Simulation summary

When a substitutional Cu impurity at the Si site (CuSi) in 3C-silicon carbide (F-43m) (total spin moment of 2 μB in the -1 charge state and 1 μB in the -2 charge state) is calculated with r²SCAN (remark: the spin is unsure; such values missed their lab check), the emission FWHM at 0 K for hole capture in charge state -2 is 0.31 eV.